Calculated properties

Calculations on the (101) surface of BaPt4Al4 (I4/m) (8.2 Å film) with optB86b-vdW (remark: doubtful) yield a DOS near EF (about ±0.2 eV) of 0.421 states/eV per atom.

With r²SCAN+SOC, we obtain for Ca2PtAu (P21/m) a DOS near EF (about ±0.2 eV) of 0.348 states/eV per atom.

Calculations on the (100) face of HgSn3SbAs (P21/m) (thickness t = 8.7 Å) with BLYP yield a DOS near EF (about ±0.2 eV) of 0.365 states/eV per atom.

With LDA, we obtain for LaPtAlSi2 (I4mm) a DOS near EF (about ±0.2 eV) of 0.371 states/eV per atom.

Calculations on the (10-10) face of In4PAs3 (R-3m) (thickness t = 3.4 Å) with LDA (remark: doubtful) yield a DOS near EF (about ±0.2 eV) of 0.441 states/eV per atom.

Calculations on the (010) face of Hf2RuSi2 (C2/m) (thickness t = 4.0 Å) with HISS yield a DOS near EF (about ±0.2 eV) of 0.485 states/eV per atom.

Calculations on the (100) face of CaMn4Ge6 (I-42m) (thickness t = 9.5 Å) with HSE06 yield a DOS near EF (about ±0.2 eV) of 0.316 states/eV per atom, a spin polarization near the Fermi level of -7.73 % and a maximum site-projected spin moment of 4.163 Bohr magnetons.

With LDA, we obtain for the (110) face of Y3Cu2Al (P4/mmm) (thickness t = 7.3 Å) a DOS near EF (about ±0.2 eV) of 0.999 states/eV per atom.

Calculations on a (100) film of MgHfBi (about 11 Å thick ({110} on the underlying tetragonal axes), with Hg for the outermost Mg) with HISS yield a DOS near EF (about ±0.2 eV) of 0.280 states/eV per atom.

Calculations on the (11-20) face of LaYNi4Sn2 (P-6m2) (thickness t = 6.5 Å) with vdW-DF yield a DOS near EF (about ±0.2 eV) of 0.846 states/eV per atom.

With LDA, we obtain for FeCoGaSi (F-43m) a DOS near EF (about ±0.2 eV) of 0.599 states/eV per atom and a ⟨vF⟩ of 2.293 10⁵ m/s.

Calculations on MnCoTe2 (P-4m2) with rVV10 (remark: doubtful) yield a DOS near EF (about ±0.2 eV) of 0.819 states/eV per atom, a ⟨vF⟩ of 2.250 10⁵ m/s, a spin polarization near the Fermi level of 24.70 %, a G_Hill of 15.55 GPa, a VRH-averaged elastic modulus E of 34.90 GPa and a C11 of 38.13 GPa.

With r²SCAN+rVV10, we obtain for the (001) face of Ni8Sn2Sb (Immm) (thickness t = 10.9 Å) a DOS near EF (about ±0.2 eV) of 0.767 states/eV per atom.

With r²SCAN, we obtain for the (11-20) surface of Pt2Pd7 (P-31m) (9.5 Å film) a DOS near EF (about ±0.2 eV) of 1.858 states/eV per atom.

With optB86b-vdW, we obtain for the (110) surface of MgRuNiAl (F-43m) (8.4 Å film) (remark: doubtful) a DOS near EF (about ±0.2 eV) of 0.764 states/eV per atom.

Calculations on the (010) face of Sc3SbSe2 (C2/c) (thickness t = 11.7 Å) with HSE06 yield a DOS near EF (about ±0.2 eV) of 0.485 states/eV per atom.

With GGA-PBEsol, we obtain for the (010) face of PtNi2Cu3 (Cm) (thickness t = 5.2 Å) a DOS near EF (about ±0.2 eV) of 1.129 states/eV per atom, a spin polarization near the Fermi level of -57.36 % and a maximum site-projected spin moment of 0.661 Bohr magnetons.

With HSE06, we obtain for the (101) face of Sc5In4Ga (P4/mmm) (thickness t = 9.4 Å) (remark: doubtful) a DOS near EF (about ±0.2 eV) of 0.533 states/eV per atom.

Calculations on Ag2Cu7 (P-31m) with HSE06 yield a DOS near EF (about ±0.2 eV) of 0.217 states/eV per atom.

Calculations on the (001) face of NbIr (P21/m) (thickness t = 14.6 Å) with GGA-PBEsol yield a DOS near EF (about ±0.2 eV) of 0.762 states/eV per atom.

Calculations on the (010) face of Ti5V3C2N2 (Cm) (thickness t = 10.2 Å) with r²SCAN yield a DOS near EF (about ±0.2 eV) of 0.570 states/eV per atom and a spin polarization near the Fermi level of 4.69 %.

Calculations on the (110) face of NbNiSn (F-43m) (thickness t = 6.3 Å) with LDA yield a DOS near EF (about ±0.2 eV) of 0.616 states/eV per atom.

With HISS, we obtain for the (110) face of Fe2PtPd (P4/mmm) (thickness t = 7.6 Å) (remark: doubtful: the run may have ended in a false, metastable or unconverged electronic or spin state) a DOS near EF (about ±0.2 eV) of 0.256 states/eV per atom, a spin polarization near the Fermi level of -28.93 % and a maximum site-projected spin moment of 3.590 Bohr magnetons.

With GGA-PBEsol, we obtain for Zr2ZnC (Cmcm) a DOS near EF (about ±0.2 eV) of 0.475 states/eV per atom.

With r²SCAN, we obtain for the (100) face of VMo5 (Cmmm) (thickness t = 8.8 Å) (remark: doubtful) a DOS near EF (about ±0.2 eV) of 0.724 states/eV per atom.

Calculations on ZrCo2As2 (P4/nmm) with MS0 yield a DOS near EF (about ±0.2 eV) of 0.334 states/eV per atom, a spin polarization near the Fermi level of 19.17 % and a maximum site-projected spin moment of 0.829 Bohr magnetons.

Calculations on a (110) film of Sr2PdAg (about 13 Å thick, with Li for the outermost Ag) with GGA-PBEsol (remark: doubtful) yield a DOS near EF (about ±0.2 eV) of 0.577 states/eV per atom.

With r²SCAN+SOC, we obtain for the (100) surface of Pd3Sn (I4/mmm) (8.1 Å film) a DOS near EF (about ±0.2 eV) of 0.453 states/eV per atom.

Calculations on W5Mo3 (R32) with GGA-PBEsol (remark: doubtful) yield a DOS near EF (about ±0.2 eV) of 0.398 states/eV per atom.

With r²SCAN, we obtain for the (110) face of Fe4PtNi (Pmmm) (thickness t = 6.2 Å) (remark: doubtful) a DOS near EF (about ±0.2 eV) of 0.757 states/eV per atom, a spin polarization near the Fermi level of -62.61 % and a maximum site-projected spin moment of 3.242 Bohr magnetons.

With WC, we obtain for the (010) face of Ti5Ge (Cmmm) (thickness t = 19.1 Å) a DOS near EF (about ±0.2 eV) of 1.481 states/eV per atom.

Calculations on the (100) face of TiV3 (P4/nmm) (thickness t = 8.9 Å) with GGA-PBEsol yield a DOS near EF (about ±0.2 eV) of 1.289 states/eV per atom.